Computed values

r²SCAN gives HfZrMoZn (P4mm) a formation energy of -0.2 eV per atom.
r²SCAN gives La2IrPdCu (P4/nmm) a formation energy of -0.6 eV per atom.
r²SCAN predicts that LaZn4Si3 (P4/mmm) has a formation energy of -0.3 eV per atom.
r²SCAN gives Sr4Zn3Ga (Pmm2) a formation energy of -0.3 eV per atom.
r²SCAN gives Sc4MgC2S (P-6m2) a formation energy of -1.0 eV per atom.
r²SCAN+rVV10 predicts that La5Sb4As (I4/mmm) has a formation energy of -1.6 eV per atom.
r²SCAN predicts that Hf4NiGa (P4/mcc) has a formation energy of -0.4 eV per atom.
r²SCAN+rVV10 gives Cs3Sr2US6 (C2/m) a formation energy of -1.9 eV per atom.